First-principles data

ωB97M-V/SMD//B3LYP-D4 gives the first intermediate in the aqueous cleavage of the Si-Si bond of SiH(OH)-Si on an edge of a ten-atom cage cut from silicon and capped with H, as on a (100) face (a cluster model of silicon) by HF2⁻ (3 further explicit waters, etchant at 1 mol/L, associative path; at this point: adduct) a Si–Si(leaving group) Wiberg bond index of 0.91, a q_IAO(central Si) of 0.85 e, an IAO-derived partial atomic charge on the Si being displaced of -0.01 e and a WBI(Si–F, new bond) of 0.32.
ωB97M-V/SMD//B3LYP-D4 predicts that the transition state in the aqueous cleavage of the Si-Si bond of Si(SiH3)2(OH)-SiH3 (a cluster model of silicon) by HCl (3 further explicit waters, etchant at 1 mol/L, its parts already together, direct path with no adduct; at this point: Si-Cl forms, Si-Si breaks and 2 H transfers) has a Si–Si(leaving group) Wiberg bond index of 0.10, a q_IAO(central Si) of 0.80 e, an IAO-derived partial atomic charge on the Si being displaced of -0.24 e and a Wiberg index for the partially formed Si-Cl bond of 0.81.
ωB97M-V/SMD//B3LYP-D4 predicts that aqueous Si(OH)-Si under the dimer of a nine-atom cage cut from Si(100) and capped with H (before any attack on the bond shown by the dash) has a Si–Si(leaving group) Wiberg bond index of 0.94, a q_IAO(central Si) of 0.56 e, an IAO-derived partial atomic charge on the Si being displaced of 0.19 e, an E(HOMO) of -8.771 eV and a lowest virtual orbital energy εL (possibly a diffuse state) of 0.024 eV.
ωB97M-V/SMD//B3LYP-D4 predicts that the first intermediate in the aqueous cleavage of the Si-Si bond of Si(OSiH3)(SiH3)(OH)-SiH3 (a cluster model of silicon with oxygen) by HF2⁻ (3 further explicit waters, etchant at 1 mol/L, associative path; at this point: adduct) has a Si–Si(leaving group) Wiberg bond index of 0.92, a q_IAO(central Si) of 1.10 e, an IAO-derived partial atomic charge on the Si being displaced of 0.33 e and a WBI(Si–F, new bond) of 0.29.
ωB97M-V/SMD//B3LYP-D4 gives the second transition state in the aqueous cleavage of the Si-Si bond of SiHF-Si on an edge of a ten-atom cage cut from silicon and capped with H, as on a (100) face (a cluster model of silicon) by HF2⁻ (3 further explicit waters, etchant at 1 mol/L, associative path; at this point: Si-F forms, Si-Si breaks and 2 H transfers) a Si–Si(leaving group) Wiberg bond index of 0.04, a q_IAO(central Si) of 1.32 e, an IAO-derived partial atomic charge on the Si being displaced of -0.40 e and a Wiberg index for the partially formed Si-F bond of 0.15.
ωB97M-V/SMD//B3LYP-D4 gives the intermediate in the aqueous cleavage of the Si-Si bond of Si(SiH3)F2-SiH3 (a cluster model of silicon) by OH⁻ with N(CH3)4⁺ (3 further explicit waters, etchant at 1 mol/L, its parts already together, associative path; at this point: adduct) a Si–Si(leaving group) Wiberg bond index of 0.90, a q_IAO(central Si) of 1.19 e, an IAO-derived partial atomic charge on the Si being displaced of 0.27 e and a WBI(Si–O, new bond) of 0.73.
ωB97M-V/SMD//B3LYP-D4 gives the second transition state in the aqueous oxidation of the Si-Si bond of Si(SiH3)2F-SiH3 (a cluster model of silicon) by HO2⁻ (3 further explicit waters, etchant at 1 mol/L, multistep oxidation; at this point: Si-O forms and Si-O breaks) a Si–Si(leaving group) Wiberg bond index of 0.95, a q_IAO(central Si) of 0.54 e and an IAO-derived partial atomic charge on the Si being displaced of 0.42 e.
ωB97M-V/SMD//B3LYP-D4 predicts that the intermediate in the aqueous oxidation of the Si-Si bond of SiH(GeH3)(SiH3)-SiH3 (a cluster model of SiGe) by H2O2 (3 further explicit waters, etchant at 1 mol/L, multistep oxidation; at this point: with the bond whole) has a Si–Si(leaving group) Wiberg bond index of 0.94, a q_IAO(central Si) of 0.02 e and an IAO-derived partial atomic charge on the Si being displaced of 0.51 e.
ωB97M-V/SMD//B3LYP-D4 predicts that the first transition state in the aqueous cleavage of the Si-Si bond of Si(AsH2)(SiH3)(OH)-SiH3 (a cluster model of silicon with arsenic) by OH⁻ (3 further explicit waters, etchant at 1 mol/L, associative path; at this point: Si-O forms) has a Si–Si(leaving group) Wiberg bond index of 0.94, a q_IAO(central Si) of 0.70 e, an IAO-derived partial atomic charge on the Si being displaced of 0.35 e and a Wiberg index for the partially formed Si-O bond of 0.12.
ωB97M-V/SMD//B3LYP-D4 gives the second transition state in the aqueous cleavage of the Si-Si bond of Si(OSiH3)3-SiH3 (a cluster model of silicon under its native oxide) by water (3 further explicit waters, in pure water, associative path; at this point: H transfer) a Si–Si(leaving group) Wiberg bond index of 0.87, a q_IAO(central Si) of 1.51 e and an IAO-derived partial atomic charge on the Si being displaced of 0.28 e.
ωB97M-V/SMD//B3LYP-D4 predicts that the second transition state in the aqueous cleavage of the Si-Si bond of SiH(GeH3)(SiH3)-SiH3 (a cluster model of SiGe) by HF (3 further explicit waters, etchant at 1 mol/L, associative path; at this point: Si-Si breaks and H transfer) has a Si–Si(leaving group) Wiberg bond index of 0.12, a q_IAO(central Si) of 0.72 e and an IAO-derived partial atomic charge on the Si being displaced of -0.11 e.
ωB97M-V/SMD//B3LYP-D4 predicts that the second transition state in the aqueous oxidation of the Si-Si bond of SiF-Si across the dimer of a nine-atom cage cut from Si(100) and capped with H (a cluster model of silicon) by peracetic acid (3 further explicit waters, etchant at 1 mol/L, multistep oxidation; at this point: Si-O forms, Si-Si breaks, O-O breaks and 2 H transfers) has a Si–Si(leaving group) Wiberg bond index of 0.76, a q_IAO(central Si) of 0.79 e and an IAO-derived partial atomic charge on the Si being displaced of -0.03 e.